Simulation summary

LAK on r2SCAN geometries predicts that an O atom (bonded to 1 In and 3 Zn; 3.75 Å from the defect) at interstitial H (charge -1; as a hydroxyl; nearest metals Zn at 2.2 Å, Zn at 2.4 Å, Zn at 2.5 Å, Zn at 2.5 Å and Zn at 2.6 Å) in amorphous In-Zn oxide (In:Zn = 1:3) (remark: such values missed their lab check; a learned potential made the glass; it may ionize in a larger cell; metals trap two of the electrons, and in HSE06 such forms are almost never as stable as charge +1) has an electric quadrupole coupling constant C_Q of the O-17 nucleus of 2.49 MHz.
hybrid DFT (HSE06) predicts that an O vacancy with 2 added H near the a-HfO2/a-SiO2 interface (model 2) (z = 1.0 Å into amorphous HfO2, with z = 0 at interface 1) (remark: one site in one model; not checked against measurements) has a binding energy, positive = bound, referenced to 2 separate H interstitial atoms 5.0 Å into the amorphous HfO2, at EF = EC(a-HfO2) of -0.93 eV.
ωB97X-D3(BJ) predicts that the product complex of the gas-phase ligand exchange Ti(CH3)2Cp2 + AlCl3 → Ti(CH3)Cp2Cl + Al(CH3)Cl2 (singlet) has a separation of the aluminum and carbon atoms between which the reaction forms a bond of 1.94 Å and an Al-C MBO (bond formed on reaction) of 1.10.
r2SCAN on r2SCAN+rVV10 geometries predicts that a surface O atom (bonded to 2 Hf, and to Si of the adsorbate; 0.2 Å above the adsorbate-free surface's top heavy atom) beside the adsorbed product of the step SiCl4 → SiCl3* + Cl* on bare monoclinic-phase HfO2 (-111) substrate (at a coverage of 0.76/nm²) (remark: the product may have lower forms) has a net Bader charge of the oxygen atom in the ground state of -1.51 e and a Bader charge on core-ionised O, counting the hole's positive charge of -0.89 e.
binary-encounter-Bethe (BEB) theory on G0W0 levels//ωB97X-D3(BJ) predicts that gaseous Se(NH2)(NEt2) (name: amido(diethylamido)selenium) (remark: not checked against measurements) has a total electron impact ionisation cross-section at 10 eV of 0.535 Å², a total electron impact ionisation cross-section at 12 eV of 1.52 Å², a total electron impact ionisation cross-section at 15 eV of 3.85 Å², a total electron impact ionisation cross-section at 20 eV of 8.60 Å², a total electron impact ionisation cross-section at 30 eV of 15.4 Å² and a total electron impact ionisation cross-section at 50 eV of 20.7 Å².
rev-vdW-DF2 predicts that PtO(CH2CHCH2)(ads) → Pt(CH2CHCH2)(ads) + O(ads) on the Pt(111) surface has a platinum-oxygen distance in the activated complex (bond being broken) of 2.39 Å, an absolute value of the transition-state imaginary frequency, frozen slab of 130 1/cm, a net Bader charge on the adsorbate in the activated complex of -0.44 e and a ZPE difference between transition state and initial state of -0.01 eV.
PBEsol on r2SCAN geometries predicts that the recoil ejection of F from the surface of rearranged form of fluorinated β-Ga2O3(010), with terminal F and bridging F (velocity given to the outermost F atom at 25° from the outward normal, random unshadowed azimuth, 1 F-Ga bond to the surface, 1.37 nm² cell, T = 0 K) (remark: not checked against measurements) has an unrelaxed removal energy of neutral F (all atoms fixed) of 5.50 eV.
LAK on r2SCAN geometries gives InN (P63mc) with Te on 1.39% of the N sites (4.5×10²⁰ cm⁻³) (periodic array of neutral dopants, at the undoped r2SCAN lattice, no spin-orbit coupling) (remark: not checked against measurements) a free-electron-to-donor ratio n/ND of 1.
DFT (r2SCAN) gives BP (F-43m) with Cd on 3.12% of the B sites (1.3×10²¹ cm⁻³) (periodic array of neutral dopants, at the undoped r2SCAN lattice) (remark: not checked against measurements) an average linear lattice expansion if the cell were free to relax of 0.922 %, a fractional lattice constant change divided by dopant number density of 6.88 Å^3 and a calculated band gap change due to dopant-induced lattice strain alone of 0.038 eV.
HSE06-D3(BJ)//r2SCAN+rVV10 gives the reaction In* + 3 F* + 2 H2O(g) → In vacancy + InF(OH)2(g) + 2 HF(g) at a top In atom (originally bonded to 6 F) on (01-12)-oriented InF3 surface (surface area of 1.17 nm² per cell) (remark: r2SCAN+rVV10 missed its lab check on which materials etch) a ΔE_overall per atom removed of 5.32 eV.
PBEsol ΔSCF on r2SCAN+rVV10 geometries gives a C atom (bonded to 3 H and B, and to Ti of the surface; one of 2 alike) of intact adsorbed BMe3 on pristine C54 TiSi2(001) (at a coverage of 0.64/nm²) (remark: its lab check passed, but had no case like this; the thin slab distorts; the surface is metastable, as it has a lower form; a bond of the surface opens) a C 1s core-level binding energy relative to EF (calibrated against one experimental peak) of 284.32 eV.
RPBE on rescaled rev-vdW-DF2 geometries predicts that outward hopping of F at the Si termination of NiSi2(111) (least tightly bound of 5 adsorbed F per cell (9.8 per nm²), returning to its most stable surface site from its most stable site up to 2.58 Å below, with the others kept on the surface) (remark: not checked against measurements; the saddle leads to a state with another adatom moved; not the effective barrier, as the route passes a lower minimum that would trap the atom) has a transition-state energy relative to the initial state, excluding zero-point energy of 0.00 eV.